Computed values

surface reaction Si3H8_ad → SiH3SiH2SiH2_ad + H_ad on Si-terminated Mo3Si(110) in the presence of 17.0 coadsorbed O per nm², slab area 1.35 × 10⁻¹⁴ cm² per cell | r²SCAN+rVV10//rev-vdW-DF2 (remark: the same calculation in rev-vdW-DF2 missed its lab check on clean surfaces' barriers; the layer has a lower arrangement that the search missed; the surface itself rearranges; counts from the reactant's rearranged layer; the top may be too high, as its layer is in a higher form than the reactant's; the search may have missed a lower arrangement of the layer; may include a further rebuilding of the surface; a lower path, on which other bonds change too, may exist; it binds differently on the clean surface) | energy of the transition state less that on the clean surface, both relative to the gas 2.59 eV